triclinic C$_5$H$_8$N$_{12}$O$_5$ (No. 2) | r2SCAN+rVV10 | formation energy from the elements: -0.08 eV per atom
ScIrSi2 (Pnma) | DFT-r2SCAN | formation energy from the elements: -0.94 eV per atom
tetragonal Sr$_2$Ag$_3$In$_4$Ga (No. 115) | DFT-r2SCAN | formation energy from the elements: -0.36 eV per atom
Sr2HgI4 (R-3m) | r2SCAN+rVV10 | formation energy from the elements: -1.59 eV per atom
triclinic Tl$_2$AuInBr$_6$ (No. 1) | r2SCAN+rVV10 | formation energy from the elements: -0.79 eV per atom
monoclinic HfTi$_2$Ni$_2$Pd$_2$As$_4$ (No. 6) | DFT-r2SCAN | formation energy from the elements: -0.75 eV per atom
triclinic C$_6$H$_{18}$N$_8$O$_6$S$_2$ (No. 2) | r2SCAN+rVV10 | formation energy from the elements: -0.55 eV per atom
Cs2RhNp2Se6 (P-1) | r2SCAN+rVV10 | formation energy from the elements: -1.36 eV per atom
trigonal SrCaMgCl$_6$ (No. 163) | r2SCAN+rVV10 | formation energy from the elements: -2.63 eV per atom
rhombohedral Ca$_3$TaNb$_3$N$_8$ (No. 166) | DFT-r2SCAN | formation energy from the elements: -1.33 eV per atom
BaSrPdAg (Amm2) | DFT-r2SCAN | formation energy from the elements: -0.43 eV per atom
Y3Mg3PtSi2 (P-62m) | DFT-r2SCAN | formation energy from the elements: -0.83 eV per atom
RbFeF4 (P4/mmm) | r2SCAN+U | formation energy from the elements: -2.82 eV per atom
orthorhombic MgTa$_3$Ru$_4$ (No. 47) | DFT-r2SCAN | formation energy from the elements: -0.45 eV per atom
tetragonal Gd$_2$IrPb (No. 123) | DFT-r2SCAN | formation energy from the elements: -0.70 eV per atom
orthorhombic CaPrO(BO$_3$) (No. 62) | DFT-r2SCAN | formation energy from the elements: -3.25 eV per atom